Ru(CH₂CHCHCH₂)(CO)₃* dissociation into Ru(CO)₃* and CH₂CHCHCH₂* on H-precovered Ru(0001) (10.1 H/nm²), surface cell area 1.59 nm²
functional: rev-vdW-DF2
remark: this method missed its lab check on clean surfaces' barriers; the barrier may be too high, as the path starts above the reactants' lowest state; the search may have missed a lower arrangement of the layer; no saddle was found on the path
E_max(proposed path) − E(gas-phase reactant): -2.59 eV
E_top − E_top(clean surface) for the proposed reaction path, both vs. gas phase: 1.32 eV

the reaction H2* → 2 H* on Mo(110) precovered with 4.5 N(CH3)2 per nm², 1.12 nm² cell
functional: rev-vdW-DF2
remark: this method missed its lab check on clean surfaces' barriers; the layer rearranges into a higher form than its reference, and a lower one may exist; any barrier to entering the layer is left out; no saddle, as the path falls straight to the products
E_max(proposed path) − E(gas-phase reactant): -0.02 eV

reaction PtF6* → PtF5* + F* on Si-terminated PtSi(011) (axes b < a < c) precovered with 3.8 CH3 per nm², surface cell area 1.58 nm²
functional: rev-vdW-DF2
remark: this method missed its lab check on clean surfaces' barriers; any barrier to entering the layer is left out; no saddle, as the path falls straight to the products; further bonds break past the saddle; the top lies below the separated reactants or products
E_max(proposed path) − E(gas-phase reactant): -6.93 eV

the reaction Ni(CH2CHCH2)2* → Ni(CH2CHCH2)* + CH2CHCH2* on Ni-terminated δ-Ni2Si(100) (axes b < a < c) precovered with 22.9 Ni per nm², 1.05 nm² cell
functional: RPBE//rev-vdW-DF2
remark: no saddle, as the path falls straight to the products
E_max(proposed path) − E(gas-phase reactant): -1.65 eV

reaction Sc(Me-amd)Cp2* → Sc(Me-amd)(Cp)* + (Cp)* on Al/Sc-terminated Al3Sc(111), Me-amd: N,N'-dimethylacetamidinate
functional: RPBE//rev-vdW-DF2
remark: no saddle, as the path falls straight to the products
E_max(proposed path) − E(gas-phase reactant): 1.28 eV

reaction Al(CH3)2(Cp)* → Al(CH3)2* + (Cp)* on Al-terminated NiAl(100)
functional: optB88-vdW//rev-vdW-DF2
remark: the same calculation in rev-vdW-DF2 missed its lab check; no saddle was found on the path
E_max(proposed path) − E(gas-phase reactant): -2.60 eV

the reaction WF6* → WF5* + F* on Si-terminated tetragonal WSi2(112) precovered with 14.5 F per nm², 1.24 nm² cell
functional: RPBE//rev-vdW-DF2
remark: the barrier may be too high, as the path starts above the reactants' lowest state; the surface itself rearranges; counts from the reactant's rearranged layer; the top may be too high, as its layer is in a higher form than the reactant's; may include a further rebuilding of the surface; no saddle, and the path may rise further
E_max(proposed path) − E(gas-phase reactant): 1.27 eV

reaction Br2* → 2 Br* on Al-terminated γ-TiAl(110)
functional: optB88-vdW//rev-vdW-DF2
remark: the same calculation in rev-vdW-DF2 missed its lab check; no saddle, as the path falls straight to the products; a reactant or product has no intact minimum
E_max(proposed path) − E(gas-phase reactant): -1.66 eV

I2* → 2 I* on the Al-terminated (10-11) surface of Ni₂Al₃
functional: RPBE//rev-vdW-DF2
remark: no saddle, as the path falls straight to the products; a reactant or product has no intact minimum
E_max(proposed path) − E(gas-phase reactant): -1.29 eV

reaction Cu(hfac)2* → Cu(hfac)* + hfac* on Al/Cu-terminated θ-CuAl2(101), hfac: hexafluoroacetylacetonate
functional: RPBE//rev-vdW-DF2
remark: the program warned about an electronic state; it probably has a faster way to split; no saddle was found on the path; further bonds break past the saddle
E_max(proposed path) − E(gas-phase reactant): -1.40 eV

the reaction HCl* → Cl* + H* on Si-terminated Mo3Si(110) precovered with 11.8 N per nm², 1.35 nm² cell
functional: RPBE//rev-vdW-DF2
remark: the layer has a lower arrangement that the search missed; the surface itself rearranges; counts from the reactant's rearranged layer; the top may be too high, as its layer is in a higher form than the reactant's; may include a further rebuilding of the surface; the barrier may be far too high, as the top wasn't joined to the reactant; any barrier to entering the layer is left out; no saddle, as the path falls straight to the products
E_max(proposed path) − E(gas-phase reactant): 0.52 eV

*Co(CO)₃(NO) decomposition to *Co(CO)₂(NO) + *CO over the Si-terminated (111) facet of CoSi₂ already covered by 5.4 Co adatoms per nm², surface cell area 1.12 nm²
functional: optB88-vdW//rev-vdW-DF2
remark: the same calculation in rev-vdW-DF2 missed its lab check on clean surfaces' barriers; no saddle was found on the path
E_max(proposed path) − E(gas-phase reactant): -2.78 eV